WMo2S5Te (space group Cm), atomically thin sheet, 1-layer | DFT (PBEsol) (remark: doubtful) | electron affinity (EA) 3.69 eV
MgPd3Cu2 (space group P-3m1) | r2SCAN meta-GGA | formation enthalpy -0.38 eV per atom
Fe3Al4 (space group C2/m), Sn substituting for Al (10-fold site), 8.33% Sn | DFT (PBEsol) | density of states N(E) averaged over approximately E_F ± 0.4 eV 0.649 states/eV per atom | spin polarization around the Fermi energy -37.14 % | total magnetization of the cell 14.46 μB | largest atomic spin magnetic moment 1.964 μB
Sr2In3Bi2 (100) (space group C2/m), slab thickness = 11.2 Å | HSE06 hybrid DFT | density of states N(E) averaged over approximately E_F ± 0.2 eV 0.410 states/eV per atom